| Crystal | Space group | Theory | Volume [A^3/atom] |
|---|---|---|---|
| Cs2SnS2O8 | R-3m | MACE-MPA-0 (machine-learned potential) | 17 |